Simulation summary

Crystal	System	Method	Ti-O Wiberg bond order (bond to the leaving group)	Intrinsic atomic orbital charge on the central Ti [e]	Intrinsic atomic orbital charge on the leaving O [e]	Ti-F Wiberg bond order (new bond)
second intermediate in the aqueous cleavage of the Ti-O bond of Ti(OSiH3)2(OH)-OSiH3 (a cluster model of a silicate of Ti) by HF	3 further explicit waters, etchant at 1 mol/L, a path on which the metal first binds the new group; at this point: with the bond whole and a new group other than water on the metal	ωB97M-V/SMD//B3LYP-D4	0.25	1.49	-0.86	0.61